Simulation summary

| Compound | Space group | Case | Functional | Remark | Result |
|---|---|---|---|---|---|
| indium(III) phosphide | F-43m | Sn_In at the In core of the 90° Shockley partial dislocation, Burgers vector 1/6⟨112⟩, line along ⟨110⟩, glide plane (111), core structure: glide set, with the double-period reconstruction, one defect per 16.7 Å of line | r²SCAN | - | shortest interatomic distance to Sn at the core in charge state +1 2.56 Å; q_Löwdin(Sn) at the dislocation core, defect charge q = +1 0.39 e; core-centre distance of the minimum-energy site, charge +1 3.5 Å; excess Voronoi volume, in the undecorated dislocation core, of the lowest-energy site for defect charge +1 7.6 % |
| silicon carbide | F-43m | substitutional Sn on the Si site at the C core of the Lomer edge dislocation, Burgers vector 1/2⟨110⟩, line along ⟨110⟩, glide plane (001), core structure: 5/7 ring, one defect per 12.3 Å of line | r²SCAN | the crystal between the cell's cores is strongly sheared | shortest interatomic distance to Sn at the core in charge state 0 2.16 Å; q_Löwdin(Sn) at the dislocation core, defect charge q = 0 1.02 e; core-centre distance of the minimum-energy site, charge 0 3.0 Å; excess Voronoi volume, in the undecorated dislocation core, of the lowest-energy site for defect charge 0 19.8 % |
| palladium | Fm-3m | Sn solute substituting for Pd at the edge dislocation with Burgers vector 1/2⟨110⟩, b = 1/2⟨110⟩, line direction ⟨112⟩, slip plane (111), defect spacing of 9.5 Å along the line | GGA-PBEsol | - | distance between Sn and its closest neighboring atom in the bulk 2.75 Å; Löwdin atomic charge on Sn (bulk) -0.17 e |